DFT results

compound; symmetry; method; K_0 [GPa]
GdAu2; Fddd, orthorhombic; DFT-r2SCAN; 100